{"formula": "NH3 adsorbed on an amorphous Al2O3 surface carrying 7.2 F per nm²", "case": "0.90 intact molecules per nm²", "xc": "r2SCAN+rVV10", "remark": "one small patch, and a learned potential made the glass; the surface is metastable, as it has a lower form; a bond of the surface opens", "E_def(surface) [eV]": 0.67, "ΔE_def of the adsorbate [eV]": 0.00, "interaction energy of the deformed adsorbate and surface [eV]": -2.41, "dispersion component of the adsorption energy from the nonlocal correlation functional [eV]": -0.10, "ΔZPE of adsorption [eV]": 0.15, "highest-frequency harmonic mode of the adsorbate [1/cm]": 3560}
{"formula": "InMe3 adsorbed on bare β-Si3N4(0001)", "case": "coverage 0.67 per nm², intact", "xc": "r2SCAN+rVV10", "remark": "partly dissociated, with a bond stretched by over 18%; the surface is metastable, as it has a lower form; at best metastable, as a reacted form is lower in r2SCAN+rVV10", "E_def(surface) [eV]": 1.02, "ΔE_def of the adsorbate [eV]": 3.09, "interaction energy of the deformed adsorbate and surface [eV]": -7.38, "dispersion component of the adsorption energy from the nonlocal correlation functional [eV]": -0.45}
{"formula": "GeH4 on hydroxyl-covered monoclinic HfO2 (-111) with μ1-OH, bridging OH and H2O densities of 2.3, 2.3 and 2.3 nm⁻², respectively", "case": "0.76 intact molecules per nm²", "xc": "r2SCAN+rVV10", "E_def(surface) [eV]": 0.03, "ΔE_def of the adsorbate [eV]": 0.02, "interaction energy of the deformed adsorbate and surface [eV]": -0.43, "dispersion component of the adsorption energy from the nonlocal correlation functional [eV]": -0.22, "ΔZPE of adsorption [eV]": 0.04, "highest-frequency harmonic mode of the adsorbate [1/cm]": 2214}
{"formula": "BF3 on the clean Ta-terminated (0001) surface of θ-TaN", "case": "1.12 intact molecules per nm²", "xc": "r2SCAN+rVV10", "remark": "the surface is metastable, as it has a lower form", "E_def(surface) [eV]": 0.12, "ΔE_def of the adsorbate [eV]": 1.97, "interaction energy of the deformed adsorbate and surface [eV]": -3.67, "dispersion component of the adsorption energy from the nonlocal correlation functional [eV]": -0.29, "ΔZPE of adsorption [eV]": -0.01, "highest-frequency harmonic mode of the adsorbate [1/cm]": 985}
{"formula": "Si2H6 adsorbed on α-cristobalite SiO2(101) with 2.4 OSiMe3 and 2.4 OH per nm²", "case": "coverage 0.61 per nm², intact", "xc": "r2SCAN+rVV10", "remark": "one of several forms of this termination", "E_def(surface) [eV]": 0.04, "ΔE_def of the adsorbate [eV]": 0.01, "interaction energy of the deformed adsorbate and surface [eV]": -0.43, "dispersion component of the adsorption energy from the nonlocal correlation functional [eV]": -0.31}
{"formula": "(benzene)(1,3-cyclohexadiene)ruthenium adsorbed on W(110), with half a layer of O in threefold hollows (2×1)", "case": "coverage 0.88 per nm², intact", "xc": "r2SCAN+rVV10", "remark": "at best metastable, as a reacted form is lower in r2SCAN+rVV10", "E_def(surface) [eV]": 0.02, "ΔE_def of the adsorbate [eV]": 0.03, "interaction energy of the deformed adsorbate and surface [eV]": -0.92, "dispersion component of the adsorption energy from the nonlocal correlation functional [eV]": -0.68}
{"formula": "enol acetylacetone adsorbed on clean Co(0001)", "case": "1.19 intact molecules per nm²", "xc": "r2SCAN+rVV10", "E_def(surface) [eV]": 0.18, "ΔE_def of the adsorbate [eV]": 2.08, "interaction energy of the deformed adsorbate and surface [eV]": -3.62, "dispersion component of the adsorption energy from the nonlocal correlation functional [eV]": -0.72}
{"formula": "H2 adsorbed on bare bixbyite-structured In2O3(111)", "case": "0.56 intact molecules per nm²", "xc": "r2SCAN+rVV10", "E_def(surface) [eV]": 0.00, "ΔE_def of the adsorbate [eV]": 0.00, "interaction energy of the deformed adsorbate and surface [eV]": -0.14, "dispersion component of the adsorption energy from the nonlocal correlation functional [eV]": -0.05, "ΔZPE of adsorption [eV]": 0.07, "highest-frequency harmonic mode of the adsorbate [1/cm]": 4292}
{"formula": "SiMe3Cl adsorbed on Si(100)-(2×1), with one F on each dimer atom", "case": "0.85 intact molecules per nm²", "xc": "r2SCAN+rVV10", "E_def(surface) [eV]": 0.11, "ΔE_def of the adsorbate [eV]": 0.03, "interaction energy of the deformed adsorbate and surface [eV]": -0.66, "dispersion component of the adsorption energy from the nonlocal correlation functional [eV]": -0.35}
{"formula": "Si0.5Ge0.5(100)-(2×1) with Cl-capped dimers (one Cl per dimer atom) and adsorbed SiCl4", "case": "0.82 intact molecules per nm²", "xc": "r2SCAN+rVV10", "remark": "one random arrangement of the alloy", "E_def(surface) [eV]": 0.00, "ΔE_def of the adsorbate [eV]": 0.00, "interaction energy of the deformed adsorbate and surface [eV]": -0.29, "dispersion component of the adsorption energy from the nonlocal correlation functional [eV]": -0.21, "ΔZPE of adsorption [eV]": 0.01, "highest-frequency harmonic mode of the adsorbate [1/cm]": 614}
{"formula": "H2O adsorbed on Ge(111), with one Cl on each top Ge atom", "case": "coverage 0.80 per nm², intact", "xc": "r2SCAN+rVV10", "E_def(surface) [eV]": 0.00, "ΔE_def of the adsorbate [eV]": 0.00, "interaction energy of the deformed adsorbate and surface [eV]": -0.15, "dispersion component of the adsorption energy from the nonlocal correlation functional [eV]": -0.06, "ΔZPE of adsorption [eV]": 0.03, "highest-frequency harmonic mode of the adsorbate [1/cm]": 3890}
{"formula": "GaMe3 adsorbed on 4H-SiC(0001), with one OH on each top Si atom", "case": "coverage 1.02 per nm², intact", "xc": "r2SCAN+rVV10", "remark": "an idealized termination", "E_def(surface) [eV]": 0.06, "ΔE_def of the adsorbate [eV]": 0.08, "interaction energy of the deformed adsorbate and surface [eV]": -0.72, "dispersion component of the adsorption energy from the nonlocal correlation functional [eV]": -0.34}